* Cu4ZrS4 [I-42m]: r2SCAN k²_max (thickness-shear mode) 0.3 %, maximum e31,f 0.15 C/m2, highest figure of merit for piezoelectric energy harvesting 0.29 GPa
* MgCd3S4 [#215]: r2SCAN+rVV10 and r2SCAN k²_max (thickness-shear mode) 5.9 %, maximum e31,f 0.38 C/m2, highest figure of merit for piezoelectric energy harvesting 2.0 GPa